Calculated properties

freestanding ZrO₂ membrane with (001) faces and 6 cation layers, derived from the polar oIII polymorph (Pca2_1), c as polar axis, both surfaces Cl-substituted, each with 1 × (2 Cl for one O) per 27 Å², P+ and P− faces as cut by LDA on r2SCAN+rVV10 geometries (remark: not checked against measurements; the film left that phase as it relaxed, and what it became depends on the search; rough, as the bare film leaves this phase) -> oxygen-to-chlorine substitution energy of the bare film per O replaced by 2 Cl (reactant HCl, byproduct H₂O, negative if favorable) -1.377 eV
β-Ga2O3 (C2/m), N on O's site next to a vacancy of Ga, on the Ga site with 4 O neighbours at a mean 1.84 Å and the O site with 3 Ga neighbours at a mean 1.87 Å, net spin 2 μB at charge 0 and 1 μB at charge -1 by DD-r2SCAN + one-dimensional multiphonon theory with HSE06 coupling (remark: one charge is never the lowest (negative U); such values missed their lab check badly, and real capture can be far faster) -> σ_n (direct multiphonon, 300 K, q = 0) 1.2e-15 cm²
reconstructed amorphous Si₃N₄ containing F and NH, after substituting 3 F for each of 5.2 N per nm², surface area of 1.16 nm² per cell by rev-vdW-DF2//r2SCAN+rVV10 (remark: a rebuilt layer, which a real surface needn't reach; one patch of a glass that a learned potential made) -> shift of the vacuum level from the unmodified surface, relative to the potential deep in the slab 0.98 eV
additional B atom in a-TiSi, averaged over cells by r2SCAN on a learned potential's geometries (remark: the chain of hops may not join up in DFT; a learned potential made the glass) -> average site-to-site jump length along the minimum-barrier percolating pathway 1.4 angstrom